Computed values

When Li2CrMoS4 in P2/m, No. 10 is calculated with r2SCAN, the atomic volume is 16.2 Å^3/atom. We ran PBE on Mo2Ni7Zn in C2/m and found that its atomic volume is 12.0 Å^3/atom.